We ran PBE0-D3(BJ) on r2SCAN+rVV10 geometries on the reaction Si-O + H2O → Si-OH + H-O of one molecule with one Si-O bond in amorphous SiO2 of low density (at one 1.63 Å bond picked for a low transition state and for a low product, with the attacked Si bonded to 4 O, and the leaving O to 2 Si at an angle of 160° to the bond) (remark: the same calculation in r2SCAN+rVV10 missed its lab check on reaction energies; the glass is a bond-switching model) and found that its energy of the product minus that of the free molecule plus the empty glass is -0.56 eV.
When Ba-substituted m-phase HfO2 (P21/c) with a Ba cation fraction of 3.12% and a compensating O-vacancy fraction of 1.56% (epitaxial constraint: polar phase (111), biaxial strain -1%, orientation of lowest energy for this phase, 1 SQS, Hf31BaO63) is calculated with r2SCAN (remark: not checked against measurements), the shortest pseudocubic lattice parameter is 5.075 Å, the intermediate edge length of the pseudocubic cell is 5.161 Å and the long-axis lattice parameter of the pseudocubic cell is 5.403 Å.
When an ordered monolayer of the carboxylic acid C12H24O2 (R-COOH → RCOO* + H*, R = undecyl, H* on a surface anion) on bare monoclinic HfO2(-111) is calculated with optB88-vdW on rev-vdW-DF2 geometries (remark: this kind of calculation missed its lab check), the molecular surface concentration (2.29 or 4.58, whichever has the lower energy per molecule) is 2.29 molecules/nm².
We ran ωB97M-V//ωB97X-D3(BJ) on gaseous SiF3(Me-amd) (name: (N,N'-dimethylacetamidinato)trifluorosilane) (remark: not checked against measurements; the ion is at best metastable; a dipole-bound anion wouldn't show in this basis) and found that its EA_adiab is -0.08 eV.
When a Ge atom (in GeH; bonded to H, and to 3 Co of the surface) of reacted GeH4 (split into GeH (on Co) and 3 × H (on Co)) on bare Co(0001) (coverage 1.19 per nm²) is calculated with PBEsol ΔSCF on r2SCAN+rVV10 geometries (remark: its lab check passed, but had no case like this; a 3p hole stands in for the 3d one; other products may be lower), the Ge 3d5/2 core-electron binding energy (CEBE) from EF on a scale anchored to one measured line is 29.03 eV.
We ran r2SCAN on an O vacancy with added F near the interface of amorphous HfO2 on amorphous In3GaZn2O8 (0.0 Å into the amorphous HfO2 from interface 2) (remark: one site in one model; shallow levels aren't counted) and found that its stable charge state q for any EF in the a-In3GaZn2O8 gap is 1 e.
We ran r2SCAN+rVV10//rev-vdW-DF2 on the reaction HCOOH* → CHOH* + O* on Mo(110) precovered with 10.7 O per nm² (1.12 nm² cell) (remark: the same calculation in rev-vdW-DF2 missed its lab check on clean surfaces' barriers; the layer has a lower arrangement that the search missed; the barrier may be far too high, as the path may not begin at the reactant's lowest pose; counts from the reactant's rearranged layer; the top may be too high, as its layer is in a higher form than the reactant's; any barrier to entering the layer is left out) and found that its apparent activation barrier, referenced to the gas-phase reactant is -0.13 eV.
When an O atom (bonded to 2 In and 2 Zn; 2.63 Å from the defect) at an O vacancy holding one H (charge -1; as H on metal; the missing O was bonded to 3 In and 1 Zn; nearest metals Zn at 1.6 Å, In at 1.9 Å, In at 2.4 Å, In at 2.4 Å and Ga at 3.5 Å) in amorphous InGaZnO4 is calculated with HSE06 on r2SCAN geometries (remark: such values missed their lab check; a learned potential made the glass; metals trap two of the electrons, and in HSE06 such forms are almost never as stable as charge +1), the ¹⁷O C_Q is -2.92 MHz.
We ran scalar-relativistic MP2 on a pair of neutral S and Hg atoms in vacuum (lowest-lying state found, measured from the free-atom dissociation limit) (remark: not checked against measurements; less sure, as one determinant describes the pair poorly) and found that its interaction energy at a separation of 0.6 Å is 1026.6 eV.
We ran r2SCAN on an In atom (bonded to 5 O; 2.52 Å from the defect) at interstitial H (charge -1; as a hydroxyl; nearest metals In at 2.5 Å, Zn at 2.6 Å, Ga at 2.6 Å, In at 2.6 Å and In at 3.0 Å) in amorphous In-Ga-Zn oxide (In:Ga:Zn = 2:1:1) (remark: not checked against measurements; a learned potential made the glass; it may ionize in a larger cell; metals trap two of the electrons, and in HSE06 such forms are almost never as stable as charge +1; includes a lasting rearrangement of the glass; without the cell's charged background, about 0.2 eV higher per unit of positive charge; with the core hole its sign may differ) and found that its initial-state ΔBE(In 1s) vs. the In mean in the defect-free film is 0.09 eV and its initial-state ΔBE(In 1s) vs. the same atom without the defect is -0.20 eV.
We ran PBEsol on the band of the antisymmetric Si-H stretch of SiH3 bonded to Si (one mode per cell) at the reacting site after the step Si2H6(g) → Si2H5* + H* (at the two atoms of one dimer (bare Si and bare C)) on bare silicon (001) surface with a 2×1 reconstruction (slab model with a cell area of 2.4 nm²) (remark: the product may have lower forms) and found that its average length of the stretching bonds is 1.502 Å.
We ran LAK on r2SCAN geometries on an In atom (bonded to 6 O at 2.03 to 2.32 Å) in amorphous In2O3 (defect-free, quenched sample 2) (remark: such values missed their lab check, which had only other elements; a learned potential made the glass) and found that its C_Q (e²qQ/h) of ¹¹⁵In is -258 MHz.
When the reaction RuO3* → RuO2* + O* on Ru(0001) precovered with 5.9 I per nm² (1.02 nm² cell) is calculated with harmonic transition-state theory on r2SCAN+rVV10//rev-vdW-DF2 (remark: the same calculation in rev-vdW-DF2 missed its lab check on clean surfaces' barriers; the saddle has no imaginary mode on a rigid slab; any barrier to entering the layer is left out), the log₁₀ of the reaction probability per gas-surface collision at 300 °C, without blocking by the layer is 0.0.
When the reaction BuPO3H2 → O2P(OH)Bu* + H* (by O-H scission; BuPO3H2 = butylphosphonic acid) on model ruthenium native oxide, disordered RuO2 on Ru(0001), OH density 3.8 per nm² (1.57 nm² supercell, gas pressure 10 Pa) is calculated with transition-state theory on optB88-vdW//r2SCAN+rVV10 (remark: r2SCAN+rVV10 missed its lab check on sticking probabilities; a lower path may exist; a lower, reacted state exists; a structure isn't fully relaxed; its electronic state is in doubt; one patch of a glass that a learned potential made; the product can fall back, so it assumes a further step that takes 1 s), the log10 of the net rate per site in s⁻¹ at 150 °C, ignoring competing reactions is -3.4, the log10 of the net rate per site in s⁻¹ at 250 °C, ignoring competing reactions is -2.9, the log10 of the net rate per site in s⁻¹ at 350 °C, ignoring competing reactions is -2.9 and the log10 of the net rate per site in s⁻¹ at 450 °C, ignoring competing reactions is -4.7.
We ran r2SCAN on GeO2/Ge(001) interface with a nearby oxygen vacancy (0.6 Å into the amorphous GeO2 from interface 1, total charge 0, reaction: Ge-Ge + H2O → Ge-OH + H-Ge) (remark: one path at one site in one model; an end point may not be fully relaxed; may include a change elsewhere in the stack; the path dips below its start; only H's modes are counted, with one too many at the saddle; not checked against measurements) and found that its zero-point vibrational energy (ZPVE) correction to the forward barrier height, with H is -0.025 eV, its ΔE_ZPE‡ (forward, D) is -0.018 eV, its zero-point vibrational energy correction to the reverse activation barrier, ordinary hydrogen (¹H) is 0.086 eV, its ΔZPE of the reverse barrier with deuterium is 0.061 eV, its reaction ZPE change, products minus reactants, with ¹H is -0.111 eV and its ZPE correction to ΔE_rxn with D in place of H is -0.079 eV.
When an adlayer of (CH3)3CN on N-terminated ε-TaN(10-11) (1.12 nm² cell) is calculated with rev-vdW-DF2 (remark: not checked against measurements), the coverage-dependent average formation energy per adsorbate, θ = 0.9 nm⁻², relative to CH4, NH3 and H2 in the gas phase is 0.56 eV, the coverage-dependent average formation energy per adsorbate, θ = 1.8 nm⁻², relative to CH4, NH3 and H2 in the gas phase is 0.59 eV, the coverage-dependent average formation energy per adsorbate, θ = 2.7 nm⁻², relative to CH4, NH3 and H2 in the gas phase is 0.72 eV and the coverage-dependent average formation energy per adsorbate, θ = 3.6 nm⁻², relative to CH4, NH3 and H2 in the gas phase is 0.80 eV.
We ran rev-vdW-DF2 on solid Cu2(C11H23N2O)2 (C11H23N2O has SMILES CC(C)N=C([N-]C(C)C)OC(C)(C)C) (orthorhombic molecular crystal in Pbca with 4 formula units in the unit cell) and found that its mass per unit volume is 1.377 g/cm3, its shortest lattice parameter is 10.844 Å, its second-longest unit-cell edge is 12.846 Å, its largest lattice constant is 18.205 Å and its Γ-point frequency of the lowest optical branch is 25 cm^-1.
We ran harmonic transition-state theory on r2SCAN+rVV10//rev-vdW-DF2 on the reaction BC* → B* + C* on Si-terminated tetragonal WSi2(112) (remark: the same calculation in rev-vdW-DF2 missed its lab check on barriers; the surface itself rearranges) and found that its decadic logarithm of the forward rate coefficient in s⁻¹ at 200 °C is -8.3, its decadic logarithm of the forward rate coefficient in s⁻¹ at 300 °C is -4.5 and its decadic logarithm of the forward rate coefficient in s⁻¹ at 400 °C is -1.9.
We ran RPBE//r2SCAN+rVV10 on the reaction ZrCl2* + 2 F* → Zr vacancy + ZrF2Cl2(g) at a top Zr atom (originally bonded to 6 F) on beta-ZrF4 (100) (in-plane supercell area: 1.54 nm2) (remark: not checked against measurements) and found that its energy cost of releasing the etch product from the surface into the gas phase is 0.13 eV.
We ran RPBE on rescaled rev-vdW-DF2 geometries on Al_Ir in the outermost atomic layer of Ir(111) (remark: the same calculation in rev-vdW-DF2 missed its lab check on pure metals) and found that its substitution energy of Al for Ir relative to bulk Al and bulk Ir is -1.69 eV and its impurity segregation energy, E(this site) − E(same site type 4.4 Å deep) is -0.37 eV.
When an Al–H defect pair (Al_Si–H_i) in 4H-SiC (4H polytype, charge -1, spin 1/2, on the quasi-cubic site of Si, about Cs symmetry, nucleus: H with 3 Si at 1.94 to 2.02 Å and 3 C at 2.06 to 2.12 Å, part of the defect and with the most spin) is calculated with r2SCAN on HSE06 geometries (remark: this charge is never the stable one), the isotropic ¹H HFCC a_iso is 1039 MHz, the axial component b of the ¹H hyperfine tensor (with A∥ = a + 2b) is 1.00 MHz and the Voronoi spin population of the atom is 0.466 electrons.
We ran HSE06 on a Pb-on-Ga substitution in CuAu-I GaAlAs2 (ordered phase of the alloy) (remark: this method missed its lab check on levels) and found that its zero-phonon line for hole capture in charge state 0 is 1.36 eV, its lattice relaxation energy for hole capture by the 0 charge state is 0.20 eV, its ⟨ħω⟩ (h⁺ capture, initial q = 0) is 28 meV, its S (Huang–Rhys, lower bound) for h⁺ capture at q = 0 is 7.1, its classical hole capture barrier from the configuration coordinate diagram (initial charge 0) is 1.65 eV and its PL band maximum ħω_max for radiative capture of a VBM hole in charge state 0 is 1.16 eV.
We ran scalar-relativistic r2SCAN on a pair of neutral Ag and Hf atoms in vacuum (lowest-lying state found, measured from the free-atom dissociation limit) (remark: not checked against measurements) and found that its interaction energy at a separation of 0.9 Å is 389.2 eV and its interaction energy at a separation of 1 Å is 237.0 eV.
When gaseous AlMe2(hfac)⁺ (doublet, cation of: (hexafluoroacetylacetonato)dimethylaluminium) is calculated with ωB97X-D3(BJ), the stockholder (Hirshfeld) charge on Al is 0.64 e, the lowest net Hirshfeld charge of an individual CH₃ ligand is -0.01 e, the maximum Hirshfeld charge on a single methyl ligand is 0.27 e, the Hirshfeld charge on the hexafluoroacetylacetonato ligand is 0.10 e, the Hirshfeld spin density on Al is 0.12 and the minimum Hirshfeld spin population on a single methyl ligand is 0.14.